Calculated properties

With r2SCAN+rVV10, we obtain for an inhibitor layer of butanethiol (bound by BuSH + OH* → C4H9S* + H2O) on OH-terminated amorphous InGaZnO$_4$ (6.9 OH nm⁻²) (surface cell area 1.16 nm²) (remark: this method missed its lab check on layers' densities and losses; one patch of a glass that a learned potential made; the slab has a lower form) a reaction energy per added molecule (from 5.2 to 6 per nm²) of 0.42 eV.
Calculations on an inhibitor layer of trimethylamine (bound by NMe3 → NMe3*) on amorphous Al2O3 with 7.2 OH per nm² (1.11 nm² cell) with optB88-vdW//r2SCAN+rVV10 (remark: r2SCAN+rVV10 missed its lab check on layers' densities and losses; another form might fill its gaps; one patch of a glass that a learned potential made; the slab has a lower form; this layer may not form) yield a reaction energy per added molecule (from 0 to 0.9 per nm²) of -1.47 eV and a reaction energy per added molecule (from 0.9 to 1.8 per nm²) of 0.04 eV.
Calculations on an ordered monolayer of the carboxylic acid C9H18O2 (R-COOH → RCOO* + ½ H2, R = octyl) on clean (100) facet of TiN with rev-vdW-DF2 (remark: not checked against measurements; a small difference, which magnifies errors) yield a reaction energy per added molecule (on going from 3.20 to 3.74 per nm², negative if favourable) of -3.6 eV and a reaction energy per added molecule (on going from 3.74 to 4.48 per nm², negative if favourable) of -3.0 eV.
With ωB97M-V//r2SCAN+rVV10, we obtain for an inhibitor layer of butanal (bound by butanal + H* → C4H9O*) on 2×1-reconstructed Si(100) with both atoms of each dimer terminated by one H apiece (surface cell area 1.18 nm²) (remark: r2SCAN+rVV10 missed its lab check on layers' densities and losses; this layer may not form) a reaction energy per added molecule (from 5.1 to 5.9 per nm²) of -1.91 eV and a reaction energy per added molecule (from 5.9 to 6.8 per nm²) of -1.72 eV.
Calculations on an ordered monolayer of the phosphonic acid C11H25O3P (R-PO(OH)2 → RPO3H* + H*, R = undecyl, H* on a surface anion) on bare Cu2O(111) with optB88-vdW on rev-vdW-DF2 geometries (remark: not checked against measurements; a non-stoichiometric surface may be more stable; a small difference, which magnifies errors; at one density or more, not every molecule is bonded to the surface; at one density or more, protons moved, so the layer isn't quite the equation's product; at one density or more, includes a rearrangement of the surface) yield a reaction energy per added molecule (on going from 3.23 to 4.84 per nm², negative if favourable) of -2.9 eV.
With BEEF-vdW on rev-vdW-DF2 geometries, we obtain for an ordered monolayer of the thiol C6H6S (R-SH → RS* + H*, R = phenyl, H* on a surface anion) on clean ($\bar{1}$11) surface of monoclinic HfO$_2$ (remark: not checked against measurements; a small difference, which magnifies errors; at one density or more, protons moved, so the layer isn't quite the equation's product) a reaction energy per added molecule (on going from 2.29 to 4.58 per nm², negative if favourable) of -0.1 eV.
Calculations on an ordered monolayer of the amine C10H6F17N (R-NH2 → RNH2*, R = 1H,1H,2H,2H-perfluorodecyl) on bare anatase TiO2(101) with optB88-vdW on rev-vdW-DF2 geometries (remark: not checked against measurements; a small difference, which magnifies errors) yield a reaction energy per added molecule (on going from 2.07 to 2.58 per nm², negative if favourable) of -2.5 eV and a reaction energy per added molecule (on going from 2.58 to 3.45 per nm², negative if favourable) of -2.2 eV.
With optB88-vdW//r2SCAN+rVV10, we obtain for an inhibitor layer of acetylacetone (enol) (bound by Hacac → C5H7O2* + ½ H2) on clean cobalt (0001) surface (surface cell area 1.47 nm²) (remark: r2SCAN+rVV10 missed its lab check on layers' densities and losses) a reaction energy per added molecule (from 0 to 0.7 per nm²) of -1.17 eV, a reaction energy per added molecule (from 0.7 to 1.4 per nm²) of -1.16 eV, a reaction energy per added molecule (from 1.4 to 2 per nm²) of -1.35 eV, a reaction energy per added molecule (from 2 to 2.7 per nm²) of -0.51 eV and a reaction energy per added molecule (from 2.7 to 3.4 per nm²) of 0.73 eV.
Calculations on an inhibitor layer of phenol (bound by phenol → C6H5O* + ½ H2) on bare Mo(110) (1.54 nm² cell) with RPBE//r2SCAN+rVV10 (remark: r2SCAN+rVV10 missed its lab check on layers' densities and losses) yield a reaction energy per added molecule (from 0 to 0.7 per nm²) of -1.13 eV, a reaction energy per added molecule (from 0.7 to 1.3 per nm²) of -1.14 eV, a reaction energy per added molecule (from 1.3 to 2 per nm²) of -1.81 eV and a reaction energy per added molecule (from 2 to 2.6 per nm²) of -0.37 eV.
Calculations on an inhibitor layer of C6H6 (bound by C6H6 → C6H5* + ½ H2) on clean tungsten (110) surface (surface cell area 1.48 nm²) with optB88-vdW//r2SCAN+rVV10 (remark: r2SCAN+rVV10 missed its lab check on layers' densities and losses) yield a reaction energy per added molecule (from 0 to 0.7 per nm²) of -1.59 eV, a reaction energy per added molecule (from 0.7 to 1.3 per nm²) of -1.60 eV, a reaction energy per added molecule (from 1.3 to 2 per nm²) of -1.66 eV, a reaction energy per added molecule (from 2 to 2.7 per nm²) of -0.35 eV and a reaction energy per added molecule (from 2.7 to 3.4 per nm²) of 0.35 eV.
Calculations on an inhibitor layer of 1-hexene (bound by BuCHCH2 → C6H11* + ½ H2) on clean ruthenium (0001) surface (surface cell area 1.57 nm²) with RPBE//r2SCAN+rVV10 (remark: r2SCAN+rVV10 missed its lab check on layers' densities and losses; the full layer's count is a toss-up) yield a reaction energy per added molecule (from 3.8 to 4.4 per nm²) of -0.85 eV and a reaction energy per added molecule (from 4.4 to 5.1 per nm²) of 2.47 eV.
With optB88-vdW on rev-vdW-DF2 geometries, we obtain for an ordered monolayer of the phosphonic acid C8H19O3P (R-PO(OH)2 → RPO3* + H2, R = octyl) on bare Cu(111) substrate (remark: not checked against measurements; a small difference, which magnifies errors; at one density or more, includes a rearrangement of the surface) a reaction energy per added molecule (on going from 4.55 to 5.21 per nm², negative if favourable) of -0.4 eV.
With ωB97M-V//r2SCAN+rVV10, we obtain for an inhibitor layer of CF3C2H4SH (bound by CF3C2H4SH + OH* → C3H4SF3* + H2O) on amorphous SiO2 with 4.1 OH per nm² (1.45 nm² cell) (remark: r2SCAN+rVV10 missed its lab check on layers' densities and losses; one patch of a glass that a learned potential made; the slab has a lower form; this layer may not form) a reaction energy per added molecule (from 0 to 0.7 per nm²) of 0.24 eV, a reaction energy per added molecule (from 0.7 to 1.4 per nm²) of 0.38 eV, a reaction energy per added molecule (from 1.4 to 2.1 per nm²) of 0.31 eV and a reaction energy per added molecule (from 2.1 to 2.8 per nm²) of 0.34 eV.
Calculations on an ordered monolayer of the phosphonic acid C8H19O3P (R-PO(OH)2 → RPO3H* + ½ H2, R = octyl) on bare Ir(111) with r2SCAN+rVV10 on rev-vdW-DF2 geometries (remark: not checked against measurements; a thicker slab probably binds a little more strongly; a small difference, which magnifies errors) yield a reaction energy per added molecule (on going from 3.93 to 4.49 per nm², negative if favourable) of -1.5 eV and a reaction energy per added molecule (on going from 4.49 to 5.24 per nm², negative if favourable) of -1.9 eV.
With rev-vdW-DF2, we obtain for an ordered monolayer of the carboxylic acid C9H18O2 (R-COOH → RCOO* + ½ H2, R = octyl) on bare Au(111) substrate (remark: not checked against measurements; without the herringbone reconstruction; a small difference, which magnifies errors) a reaction energy per added molecule (on going from 3.92 to 4.58 per nm², negative if favourable) of -0.4 eV and a reaction energy per added molecule (on going from 4.58 to 5.49 per nm², negative if favourable) of -0.6 eV.
With rev-vdW-DF2//r2SCAN+rVV10, we obtain for an inhibitor layer of 3-hexyne (bound by hexyne + H* → C6H11*) on wurtzite CoO(0001) with 5.7 bridging OH per nm² (a model of cobalt's native oxide) (1.40 nm² cell) (remark: r2SCAN+rVV10 missed its lab check on layers' densities and losses; this layer may not form; this method nearly closes the oxide's gap) a reaction energy per added molecule (from 0 to 0.7 per nm²) of -1.90 eV, a reaction energy per added molecule (from 0.7 to 1.4 per nm²) of -2.02 eV, a reaction energy per added molecule (from 1.4 to 2.1 per nm²) of -1.95 eV, a reaction energy per added molecule (from 2.1 to 2.8 per nm²) of -1.53 eV and a reaction energy per added molecule (from 2.8 to 3.6 per nm²) of -0.93 eV.
With rev-vdW-DF2, we obtain for an ordered monolayer of the phosphonic acid C12H11O3P (R-PO(OH)2 → RPO3H* + H*, R = biphenyl-4-yl, H* on a surface anion) on clean (001) surface of monoclinic WO$_3$ (remark: not checked against measurements; a small difference, which magnifies errors; at one density or more, protons moved, so the layer isn't quite the equation's product) a reaction energy per added molecule (on going from 1.84 to 3.69 per nm², negative if favourable) of -2.7 eV.
Calculations on an inhibitor layer of (dimethylamino)trimethylsilane (bound by SiMe3(NMe2) → SiC3H9* + C2H6N*) on pristine C54-TiSi$_2$(001) (surface cell area 1.57 nm²) with r2SCAN+rVV10 (remark: this method missed its lab check on layers' densities and losses; its electronic state is in doubt; the slab has a lower form) yield a reaction energy per added molecule (from 1.3 to 1.9 per nm²) of -0.41 eV.
Calculations on an ordered monolayer of the silanetriol C11H26O4Si (O-H* + R-Si(OH)3 → O-Si(OH)2R* + H2O, R = 11-hydroxyundecyl) on β-Si3N4(0001) with 6.0 OH and 6.0 NH per nm² with BEEF-vdW on rev-vdW-DF2 geometries (remark: not checked against measurements; the silanes aren't cross-linked; a small difference, which magnifies errors) yield a reaction energy per added molecule (on going from 2.00 to 4.00 per nm², negative if favourable) of -0.4 eV.